Simulation summary

We ran HSE06 on r²SCAN+rVV10 geometries on Ti-substituted 2H-WSe2 (P63/mmc, 12.5% of the W sublattice, 2.0×10²¹ dopants/cm³) (layered bulk, neutral dopants in a periodic supercell, undoped r2SCAN+rVV10 lattice parameters, without SOC) (remark: not checked against measurements; the valence band edge is ill-defined) and found that its doping-induced shift of the lowest sublevel of the split valence band edge is -0.626 eV, its spectral weight of the lowest VBM-derived level is 20 %, its change in energy with doping of the next-to-lowest level arising from valence band edge splitting is 0.534 eV and its Bloch spectral weight of the second level of the split VBM in order of increasing energy is 77 %.